Calculated properties

double perovskite Ba2MgWO6 [Fm-3m], at 300 K by DFT-r2SCAN -> median free path of the heat carriers 38 nm, median group velocity of heat-carrying phonons 3.0 km s⁻¹, median relaxation time τ of the heat carriers 14 ps